crystal; case; method; remark; result
monoclinic ZrO2 (P21/c) alloyed with In and Nb at 6.25% and 6.25% of the metal sites, respectively; zero pressure, one Zr28In2Nb2O64 SQS; r²SCAN+rVV10; -; "CN_eff(In) 6.5; mean bond length at In sites 2.192 Å; CN_eff(Zr) 6.7; mean bond length at Zr sites 2.141 Å; CN_eff(Nb) 6.5; mean bond length at Nb sites 2.045 Å"
hexagonal wurtzite Zn0.67Mg0.33O having Na on 4.17% of its cation sites and compensating vacancies on 2.08% of its O sites; zero pressure, one Zn30Mg16Na2O47 SQS; DFT-HSE06; not checked against measurements; "a lattice parameter 3.276 Å; lattice parameter c 5.191 Å"